Computed values

Rb2LiFeF6 (space group P4/mmm) / r²SCAN+U / largest atom-resolved magnetic moment 4.01 Bohr magnetons / saturation magnetisation μ_0M_s 0.00 T / energy change from FM to the most stable non-FM ordering -100 meV per magnetic atom
Cl2O4 (space group P2_1/m) / r²SCAN+D4 / ρ 2.25 g/cm³ / signed distance to the hull of all other phases (positive above) 241 meV per atom
Li4Fe3O8 (space group P4_332) / r²SCAN+U / calculated band gap Eg 0.72 eV
Se11Br2 (space group C2) / r²SCAN+rVV10 / calculated direct gap Eg^dir 1.48 eV
LiNiMn2F7 (space group Imma) / r²SCAN+U / atomic volume 11.3 A^3/atom
CoMn2F6 (space group P-31m) / r²SCAN+U / ρ 4.25 g/cm³ / signed distance to the hull of all other phases (positive above) 46 meV per atom
ordered CsMg0.5Cd0.5H3 (space group P-3m1) / PBE0 / calculated direct gap Eg^dir 3.69 eV / ρ 3.55 g/cm³
Cu2MgMn3O8 (space group R-3m) / r²SCAN+rVV10 / atomic volume 9.9 A^3/atom
Cs5(O2)2(OH)3·H2O (space group P1) / r2SCAN meta-GGA / heat of formation -1.19 eV per atom
Nb6AlSn (space group Pm-3) / DFT (PBE) / ρ 8.03 g/cm³ / signed distance to the hull of all other phases (positive above) 24 meV per atom / cohesive energy per atom 6.24 eV per atom / Fermi-level density of states 1.67 per eV per atom
CsSc(SH)4 (space group C2/m) / r²SCAN+rVV10 / ρ 2.65 g/cm³ / signed distance to the hull of all other phases (positive above) 51 meV per atom / cohesive energy per atom 3.54 eV per atom
ordered Hg0.5Cd0.5Te (space group P2_12_12_1) / r²SCAN+rVV10 / bulk modulus K 22 GPa